With LAK on r2SCAN geometries, we obtain for F-43m InSb containing 4.5×10²⁰ cm⁻³ of S_Sb defects (3.12% of Sb sites) (non-SOC calculation, ordered array of charge-neutral dopants, undoped r2SCAN+rVV10 cell parameters) (remark: the same calculation in HSE06 missed its lab check) a theoretical band gap change of the undoped host at the same electron concentration in a jellium background of -0.005 eV.